DFT results

formula; functional; remark; result
R-3m Cs2O(0001) on I4/mmm Sr4As2O(001); r²SCAN+rVV10; -; "work of separation per unit area 0.254 J m⁻²; shortest film–substrate distance 3.87 angstrom; interface dipole potential -0.468 eV"
MoSi2 (101)/rhombohedral Al2O3 (0001); r²SCAN+rVV10; this method failed a lab check: work of separation; work of separation per unit area 1.34 J m⁻²
Fm-3m KF(100) on Ia-3 Lu2O3(100); r²SCAN+rVV10; -; "work of separation per unit area 1.08 J m⁻²; shortest film–substrate distance 2.09 angstrom; interface dipole potential -1.01 eV"
ScF3 (110)/AlP (110); r²SCAN+rVV10; -; "work of separation per unit area 1.55 J m⁻²; shortest film–substrate distance 1.77 angstrom; interface dipole potential 0.263 eV"